DFT results

Calculations on N₂ adsorbed on W(110)-(2×1)-O with 0.5 ML O in threefold hollows (associative (non-dissociative) adsorption at 0.88 nm⁻²) with r2SCAN+rVV10 yield a shortest adsorbate–surface N–W distance of 2.13 Å and a maximum change in N–N bond length upon adsorption of 0.017 Å.